First-principles data

AlInN2 (Pmn21) by DFT (PBEsol) -> computed band gap 1.07 eV [measured: Al0.5In0.5N (alloy, wurtzite, P63mc): optical gap 2.56 eV (film, sputtered on sapphire, degenerate n-type 10^20-10^21 cm-3, Burstein-Moss shifted)]
rhombohedral Al₄InP₄Sb (#160) by vdW-DF-C09 -> hole mass (harmonic mean over directions) 0.284 m_e
Mg2Zn3CdS2Se4 (P1), -4.5% biaxial strain in the (100) plane by DFT (r2SCAN) -> lowest optical phonon at the zone centre (negative if imaginary) 47.50 cm⁻¹
ScCd2 (P6/mmm) by DFT (PBEsol) -> lowest optical phonon at the zone centre (negative if imaginary) 59.95 cm⁻¹, resistivity from phonons at 300 K (in the basal plane) 21.35 μΩ cm, resistivity from phonons at 300 K (along c) 13.03 μΩ cm, electron-phonon coupling constant λ 0.344, electrons' mean free path at 300 K 6.482 nm